Simulation summary

According to r²SCAN+rVV10, monoclinic C₄H₁₀CuIN₂ (C2/m) has a slope of Eg versus pressure of 110 meV/GPa, a theoretical slope of Eg versus the natural logarithm of volume of -1.47 eV, a theoretical volume deformation potential of the minimum direct band gap of -1.47 eV and a bulk modulus under hydrostatic loading of 13.3 GPa. At the DFT (r2SCAN) level, triclinic LuNaP₂S₆ (P1̄) shows a slope of Eg versus pressure of -9.0 meV/GPa, a theoretical slope of Eg versus the natural logarithm of volume of 0.24 eV, a theoretical volume deformation potential of the minimum direct band gap of 0.28 eV and a bulk modulus under hydrostatic loading of 26.2 GPa. According to r²SCAN+U, orthorhombic Ni₁₁Zn₂O₁₃ (Immm) has a slope of Eg versus pressure of 28.7 meV/GPa, a theoretical slope of Eg versus the natural logarithm of volume of -6.02 eV, a theoretical volume deformation potential of the minimum direct band gap of -5.94 eV, a relative change in magnetic moment per unit volumetric strain, (dM/M)/(dV/V) of 0.12 and a bulk modulus under hydrostatic loading of 210 GPa. As measured, LiBr (rocksalt, Fm-3m) has a bulk modulus of 23.8 GPa (293 K). At the DFT (r2SCAN) level, wurtzite lithium bromide shows a slope of Eg versus pressure of 139 meV/GPa, a theoretical slope of Eg versus the natural logarithm of volume of -2.93 eV, a theoretical volume deformation potential of the minimum direct band gap of -2.93 eV and a bulk modulus under hydrostatic loading of 21.0 GPa. According to r²SCAN+rVV10, tetragonal MgNaSb (P4/nmm) has a slope of Eg versus pressure of -26.5 meV/GPa, a theoretical slope of Eg versus the natural logarithm of volume of 0.80 eV, a theoretical volume deformation potential of the minimum direct band gap of 0.23 eV and a bulk modulus under hydrostatic loading of 30.4 GPa. At the DFT (r2SCAN) level, triclinic Ag₃AsF₁₂ (P1̄) shows a slope of Eg versus pressure of 67.2 meV/GPa, a theoretical slope of Eg versus the natural logarithm of volume of -1.28 eV, a theoretical volume deformation potential of the minimum direct band gap of -1.39 eV, a relative change in magnetic moment per unit volumetric strain, (dM/M)/(dV/V) of -1.08 and a bulk modulus under hydrostatic loading of 19.0 GPa. At the r²SCAN+rVV10 level, triclinic C₁₂H₁₂BF₂N₃O (P1̄) shows a slope of Eg versus pressure of -94.2 meV/GPa, a theoretical slope of Eg versus the natural logarithm of volume of 1.25 eV, a theoretical volume deformation potential of the minimum direct band gap of 1.18 eV and a bulk modulus under hydrostatic loading of 13.3 GPa. At the r²SCAN+U level, monoclinic MoCaSbO₆ (C2/c) shows a slope of Eg versus pressure of -10.5 meV/GPa, a theoretical slope of Eg versus the natural logarithm of volume of 0.95 eV, a theoretical volume deformation potential of the minimum direct band gap of 0.63 eV, a relative change in magnetic moment per unit volumetric strain, (dM/M)/(dV/V) of 0.25 and a bulk modulus under hydrostatic loading of 90.8 GPa. According to DFT (r2SCAN), Sr3ScRhO6 (R-3c) has a slope of Eg versus pressure of 16.4 meV/GPa, a theoretical slope of Eg versus the natural logarithm of volume of -2.03 eV, a theoretical volume deformation potential of the minimum direct band gap of -2.17 eV and a bulk modulus under hydrostatic loading of 124 GPa. According to r²SCAN+rVV10, AlSeCl7 (P1) has a slope of Eg versus pressure of 46.3 meV/GPa, a theoretical slope of Eg versus the natural logarithm of volume of -0.59 eV, a theoretical volume deformation potential of the minimum direct band gap of -0.59 eV and a bulk modulus under hydrostatic loading of 12.7 GPa. At the r²SCAN+rVV10 level, CdCl2-type CdBr2 (R-3m) shows a slope of Eg versus pressure of -42.6 meV/GPa, a theoretical slope of Eg versus the natural logarithm of volume of 0.83 eV and a bulk modulus under hydrostatic loading of 19.5 GPa. According to r²SCAN+U, monoclinic MnGe₂F₆ (P2₁/c) has a slope of Eg versus pressure of -50.1 meV/GPa, a theoretical slope of Eg versus the natural logarithm of volume of 0.49 eV, a theoretical volume deformation potential of the minimum direct band gap of 0.47 eV, a relative change in magnetic moment per unit volumetric strain, (dM/M)/(dV/V) of 0.00 and a bulk modulus under hydrostatic loading of 9.7 GPa. According to DFT (r2SCAN), monoclinic ScAgSi₂O₆ (C2/c) has a slope of Eg versus pressure of 29.6 meV/GPa, a theoretical slope of Eg versus the natural logarithm of volume of -3.59 eV, a theoretical volume deformation potential of the minimum direct band gap of -2.81 eV and a bulk modulus under hydrostatic loading of 121 GPa. According to DFT (r2SCAN), tetragonal ScFeBa₂AsO₃ (P4/nmm) has a slope of Eg versus pressure of -16.4 meV/GPa, a theoretical slope of Eg versus the natural logarithm of volume of 1.35 eV, a theoretical volume deformation potential of the minimum direct band gap of 1.35 eV, a relative change in magnetic moment per unit volumetric strain, (dM/M)/(dV/V) of 0.45 and a bulk modulus under hydrostatic loading of 82.5 GPa. According to DFT (r2SCAN), monoclinic Sn₂TiCa₂O₈ (C2/m) has a slope of Eg versus pressure of 27.2 meV/GPa, a theoretical slope of Eg versus the natural logarithm of volume of -3.34 eV and a bulk modulus under hydrostatic loading of 123 GPa. At the DFT (r2SCAN) level, Rb2CaCeO4 (P2/m) shows a slope of Eg versus pressure of 9.1 meV/GPa, a theoretical slope of Eg versus the natural logarithm of volume of -0.68 eV, a theoretical volume deformation potential of the minimum direct band gap of -0.76 eV and a bulk modulus under hydrostatic loading of 74.9 GPa.